- aqueous reaction of the HF$_{2}$⁻ ion with GeF$_{3}$–OSi(OH)$_{3}$ (a molecular model of germanium silicate) to cleave the Ge–O linkage, 3 added explicit waters, c(etchant) = 1 mol/L, associative path instead of the lowest path located: LC-ωPBE-D3(BJ)/SMD//B3LYP-D4 (remark: this method missed its lab check; rough, as a constrained structure stands in for a saddle) free energy of activation ΔG$_{act}$ (25 °C, max. rise from reactants or any prior minimum) 41.2 kJ/mol
- gaseous YH(NEtMe)2⁺, doublet, rearranged, cation of: bis(ethylmethylamido)hydridoyttrium: ωB97X-D3(BJ) minimum internuclear distance r$_{min}$(Y–H) 1.965 Å, minimum internuclear distance r$_{min}$(Y–N) 2.065 Å
- ScAl$_{7}$N$_{8}$ (space group Cm), Mn$_\text{Al}$ center, ordered compound, not a random alloy, Wyckoff site 2a, 4 × N at d$_{avg}$ = 1.91 Å: DD-RSH-CAM (remark: a charge may not be stable; the carriers may be the host's own; this method missed its lab check) highest stable charge q 4 e
- HfO$_{2}$(001) (monoclinic, hydroxylated, bridging OH at 7.6 nm⁻²), surface O atom (bonded to 2 Hf, and to Hf of the adsorbate; 0.5 Å below the adsorbate-free surface's top heavy atom; one of 2 alike) beside the adsorbed product of the step O-H* + (O)2HfCl2* → (O)3HfCl* + HCl (earlier: HfCl4 binds at O-H and loses Cl as HCl, then the grafted group loses Cl as HCl to another O-H), adsorption density 0.95 nm⁻²: r²SCAN on r²SCAN+rVV10 geometries (remark: the product may have lower forms) ground-state QTAIM charge of O -1.30 e, Bader charge of O with the core hole (hole charge included) -0.78 e, spread of the O 1s initial-state shifts across like atoms (highest minus lowest) 0.21 eV
- MgZn7Se8 (space group F-43m), P on Se's site, an ordered alloy, on the 16e site with 3 Zn + 1 Mg neighbours at a mean 2.47 Å: DD-RSH-CAM (remark: a lower state may be missing; a further charge may be stable; this method missed its lab check) lowest charge state that is stable -1 e
- an O vacancy near the interface of Al2O3 on Ga-terminated GaAs(001), 0.1 Å into the amorphous Al2O3 from interface 2, the lower cation-terminated (001) face of GaAs against Al2O3, at a site bonded to 1 Al + 2 Ga: TASK (remark: one site in one model; a lower structure may be missing; the same calculation in HSE06 missed its lab check) (+2/0) charge transition level above the VBM of GaAs 0.10 eV
- cleavage of the Ge–O bond of GeH$_{3}$-OH by F⁻ in water, 3 extra explicit H2O, [etchant] = 1 M, associative pathway: DLPNO-CCSD(T)/CBS//B3LYP-D4 plus ωB97M-V/SMD solvation (remark: this method missed its lab check) product-complex free energy at 25 °C, referenced to the free reactants 90.2 kJ/mol
- zincblende SiC, N$_\text{C}$-V$_\text{Si}$ pair, 3C polytype, charge -1, C3v symmetry, atom: the defect's N, with 3 Si as neighbours: PBEsol at r²SCAN's lattice ω$_{E}$ (stiffest axis, all other atoms clamped) 734 cm⁻¹
- amorphous Al$_{2}$O$_{3}$ sandwiched between TiN(001) electrodes with 5.2 additional O atoms/nm², O atom (bonded to 3 Al at 1.87 to 1.93 Å and 1 Ti at 2.20 Å; bonded to the added Al; 2.1 Å into the amorphous Al2O3 from the electrode's outer plane) at Al on N's site (2.1 Å into the amorphous Al2O3 from the electrode's outer plane) in a stack: PBEsol ΔSCF on r²SCAN geometries (remark: atoms' shifts narrowly missed their lab check; one small model of the interface; the stack has a lower, rebuilt form; includes a wider rearrangement of the stack; atoms move off their sites) ΔE$_{B}$(O 1s) relative to the same atom in the defect-free system 2.21 eV, initial-state part of the defect-induced O 1s BE shift (same atom, with vs. without the defect) 2.63 eV, O 1s chemical shift due to final-state effects, relative to the same atom in the defect-free system -0.42 eV
- bond-breaking step HCOOH* → HCO* + OH* on Ir(111) with a pre-adsorbed (Cp) layer of 1.9 nm⁻², surface cell area 1.61 nm²: harmonic transition-state theory on RPBE//rev-vdW-DF2 (remark: the layer has a lower arrangement that the search missed; the reactant is unbound in this method, so this means little) log10 of the forward rate constant in s⁻¹ at 200 °C 6.9, log10 of the forward rate constant in s⁻¹ at 300 °C 7.7, log10 of the forward rate constant in s⁻¹ at 400 °C 8.3
- Ta_3 cluster on 1L-MoTe$_{2}$: r²SCAN+rVV10 (remark: this method missed its lab check; reactions weren't searched for, so a lower one may exist) ΔE (surface-bond-breaking vs lowest-energy intact configuration) -6.47 eV
- o-HfO$_{2}$ (Pca21) with 12.5 cation % La filled layer by layer into adjacent cation planes stacked along [001] and compensating vacancies at 3.12% of the O positions, Hf$_{28}$La$_{4}$O$_{62}$ supercell, zero stress: r²SCAN+rVV10 (remark: not checked against measurements; the polar phase is strongly distorted) VRH bulk modulus 212 GPa, shear modulus (Voigt–Reuss–Hill average) 93 GPa
- H-passivated Ge(111) surface with one H bonded to each top-layer Ge, band of the Ge-Si stretch of Si bonded to three C and Ge (mixed with the skeletal bend at Si bonded to three C and Ge; one mode per cell) at the reacting site after the step Ge-H* + SiMe3(NMe2) → Ge-SiMe3* + HNMe2, cell area 1.2 nm²: r²SCAN+rVV10 (remark: not checked against measurements; the product may have lower forms) per-cell infrared absorption intensity for light polarized normal to the surface 3.6 km/mol
- H-passivated Si(111) surface with one H per top-layer Si, ordered monolayer of the alkene C13H27N (Si-H* + R-CH=CH2 → Si-CH2CH2R*, R = 11-aminoundecyl), packing density 5.21 molecules/nm², 2 per supercell: optB88-vdW on rev-vdW-DF2 geometries (remark: not checked against measurements) ΔE$_{rxn}$ per molecule (vs uncoated surface + gas, negative if favourable) -2.20 eV
- a-InGaZnO$_{4}$ at a low density of 4.75 g/cm³, O atom (neighbours Zn at 1.82 Å (which has 3 O), In at 2.07 Å (6 O), In at 2.12 Å (5 O)), defect-free, melt-quenched sample 7, broadened by 1 eV, energy scale aligned to the experimental peak of ZnO: LAK with a full core hole on r²SCAN geometries (remark: such values missed their lab check; a learned potential made the glass) O K-edge XANES onset energy at σ = 0.25 Mb 530.91 eV, center of gravity of the O K-edge absorption from 528 to 548 eV 538.55 eV, O K-edge XAS peak position (1st of 3 peaks) 533.4 eV, position of the 2nd of 3 oxygen K-edge absorption peaks 536.5 eV, O K-edge XAS peak energy E$_{peak}$ (3rd of 3) 540.7 eV
- freestanding HfO$_{2}$ membrane with (101) faces and 6 cation layers, derived from the tetragonal P42/nmc polymorph, indexed on a 3.6 × 3.6 × 5.2 Å cell, with 2 H2O taken up on each face, doped with 2 La for Hf and 1 O vacancy per 45 Å² cell, dopants in the outermost cation layer at the face with the lower vacuum level before doping: r²SCAN on r²SCAN+rVV10 geometries (remark: not checked against measurements; includes the doped film's leaving its phase; includes a lasting rearrangement of the host) dopant solution energy (source: hexagonal La$_{2}$O$_{3}$, sink: monoclinic HfO$_{2}$) -0.759 eV per La
- ZrC (space group Fm-3m), Re$_\text{i}$ center: PBEsol on r²SCAN geometries (remark: not checked against measurements) heat of solution of Re from bulk rhenium 9.06 eV
- one H atom on free-standing graphene with a six-atom hole (one ring) whose 6 rim atoms each carry one H, at the penetration transition state: RPBE-D3(0) on r²SCAN+rVV10 geometries (remark: changing places with one of the sheet's atoms may be far easier; changing places with one of the sheet's atoms is probably far easier) total magnetic moment 1 Bohr magnetons
- MoSi$_{2}$ (space group I4/mmm), Zr$_\text{Si}$ center, rich limits from the elemental reference phases or the onset of spontaneous vacancy formation, neglecting secondary compound phases: optB86b-vdW on r²SCAN geometries (remark: not checked against measurements; may not be converged with the cell's size) dissolution energy of Zr from bulk Zr (Mo-rich) 1.13 eV, dissolution energy of Zr from bulk Zr (Si-rich) 1.82 eV
- a-SiO$_{2}$ with a free-OH surface coverage of 1.4 groups/nm², etch step (*O)SiF3 + H2O(g) → *OH + SiF3(OH)(g) (H2O breaking the last Si-O back bond; once the site has reacted with 2 HF), initial d(Si-F) = 1.56, 1.57, 1.58 Å and d(Si-O) = 1.59 Å at the reacting Si, 1.59 Å bond broken, cell area 1.45 nm²: HSE06-D3(BJ)//r²SCAN+rVV10 with a CCSD(T) cluster correction (remark: not checked against measurements; one patch of a glass that a learned potential made; one site of one small amorphous model; the surface is metastable, as it has a lower form) initial-state adsorption energy E$_{ad}$ (negative for binding) -0.54 eV, ΔE (separated reactants → separated products) 0.49 eV, ΔE (separated reactants → adsorbed products) -0.32 eV, desorption energy of the gas-phase product 0.80 eV
- TaC (space group Fm-3m), Be$_\text{i}$ center: r²SCAN (remark: not checked against measurements) heat of solution of Be from bulk beryllium 3.64 eV
- HCOO adsorbed on the Mo(110) surface precovered with 7.1 × 10^14 CO/cm², surface cell area 1.12 nm²: r²SCAN+rVV10//rev-vdW-DF2 (remark: the same calculation in rev-vdW-DF2 missed its lab check on clean surfaces) reaction energy to form it from the gases H$_{2}$O, CH$_{4}$ and H$_{2}$ 0.29 eV, shift in adsorption energy vs. the clean surface (positive if weaker) 0.39 eV
- the reaction Ti(C6H6)2(g) + 1/2 Si2H6(g) → TiSi(s) + 2 C6H6(g) + 3/2 H2(g): optB88-vdW//rev-vdW-DF2 (remark: this method missed its lab check, putting depositions too far uphill) electronic reaction energy ΔE$_{r}$ -1.61 eV, free energy of reaction, ΔG$_{r}$, at 200 °C and a partial pressure of 1 bar for each gas -2.73 eV, free energy of reaction, ΔG$_{r}$, at 300 °C and a partial pressure of 1 bar for each gas -2.95 eV, free energy of reaction, ΔG$_{r}$, at 400 °C and a partial pressure of 1 bar for each gas -3.18 eV
- N on Si's site with added H near the interface of Si3N4 on Si(001), 2.1 Å into the Si from interface 1: r²SCAN (remark: one site in one model; one charge is only metastable; includes a wider rearrangement of the stack; the same calculation in HSE06 missed its lab check) Fermi energy relative to the Si VBM at which charge states +2 and +1 are equally stable -0.14 eV, Fermi energy relative to the Si VBM at which charge states +2 and 0 are equally stable -0.54 eV, Fermi energy relative to the Si VBM at which charge states +1 and 0 are equally stable -0.95 eV
- H interstitial close to the Si(001)/SiO$_{2}$ interface, 1.2 Å into Si from interface 1, 2 Si bonds at q = +1, 1 Si bonds at q = -1: HSE (remark: one site in one model; a metastable level; this method missed its lab check; includes rebonding) vertical transition level relative to the Si valence band maximum, q = 0 → -1 1.38 eV, reorganization energy in the final charge state, q = 0 → -1 0.73 eV, ΔQ = (Σ m$_{i}$ ΔR_i²)^½ between charge states 0 and -1 6.1 amu^½ Å
- bare TiN(100), C atom (in C4H10O3P; bonded to 2 H and 2 C; one of 2 alike) of reacted BuPO3H2 (split into C4H10O3P (on Ti) and H (on Ti)), coverage 0.56 per nm²: r²SCAN ΔSCF on r²SCAN+rVV10 geometries (remark: not checked against measurements; other products may be lower) initial-state part of the C 1s shift (relative to C bonded to 2 H and 2 C in gaseous BuPO3H2, a mean over 2 such atoms, after adding the adsorbate-free surface's work function) -0.95 eV
- HI* → H* + I* bond scission on Si-terminated NiSi$_{2}$ (111) pre-covered with 6.9 I nm⁻², surface cell area 1.15 nm²: harmonic transition-state theory on optB88-vdW//rev-vdW-DF2 (remark: the same calculation in rev-vdW-DF2 missed its lab check on clean surfaces' barriers; an adsorbed state may be short-lived) log10 of the forward rate constant in s⁻¹ at 200 °C 7.2, log10 of the forward rate constant in s⁻¹ at 300 °C 8.1, log10 of the forward rate constant in s⁻¹ at 400 °C 8.7
- C (space group Fd-3m), Be on C's site next to a vacancy of C, charge -1, spin 1/2, about Cs symmetry, nucleus: Be with 3 C at 1.74 to 1.81 Å, part of the defect, 2.31 Å from the atom with the most spin: DD-PBE0 on HSE06 geometries ⁹Be Fermi contact parameter 5.74 MHz, axial component b of the beryllium-9 hyperfine tensor (A∥ = A$_{iso}$ + 2b) -0.88 MHz, ⁹Be nuclear quadrupolar coupling constant C$_{Q}$ -0.64 MHz, ∫(ρ↑ − ρ↓) dV over the atom's Voronoi cell -0.013 electrons
- gas-phase formation of Ta(OH)$_{4}$Cl and HCl from Ta(OH)$_{3}$Cl$_{2}$ and H$_{2}$O by protonolysis: CCSD(T)//ωB97X-D3(BJ) (remark: the same calculation in ωB97M-V missed its lab check on activation energies; the saddle lies below the separated products; its basis overbinds saddles with such heavy atoms, so the barrier is probably too low) enthalpy of activation at 298 K (singlet pathway, from separated reactants) 3.8 kJ/mol
- the reaction Ni(tmeda)Cl2* → Ni(tmeda)Cl* + Cl* on Ni/Si-terminated NiSi(111) precovered with 3.9 I per nm², 1.54 nm² cell, tmeda: tetramethylethylenediamine: r²SCAN+rVV10//rev-vdW-DF2 (remark: the same calculation in rev-vdW-DF2 missed its lab check on clean surfaces' barriers; any barrier to entering the layer is left out; may be bound too weakly, as this method favours another spin) apparent activation energy relative to the gas-phase reactant -1.09 eV
- initially clean W(110) with 7.1 Cl atoms added per nm², recoil ejection of WCl2 from the surface, kick along the outward normal to the group WCl2 as a whole with ligands that it shared with its neighbours, which has 10 W-W and 4 Cl-W bonds to the surface and whose W lies 1.93 Å below the highest atom, 0.85 nm² cell at 0 K: r²SCAN+rVV10 on r²SCAN geometries (remark: the same calculation in r2SCAN missed its lab check on differences between elements' cohesive energies) rigid separation energy of neutral WCl$_{2}$ from the surface (no atoms relaxed) 13.15 eV
- a-In–Ga–Zn–O with cation ratio In:Ga:Zn = 1:1:2, Ga atom (bonded to 4 O; 1.55 Å from the defect) at an O vacancy (charge 0; the missing O was bonded to 2 In and 1 Ga; nearest metals Ga at 1.5 Å, In at 1.7 Å, In at 2.2 Å, Ga at 3.3 Å and Ga at 3.5 Å): HSE06 on r²SCAN geometries (remark: such values missed their lab check; a learned potential made the glass) gallium-71 quadrupolar coupling C_Q 6.3 MHz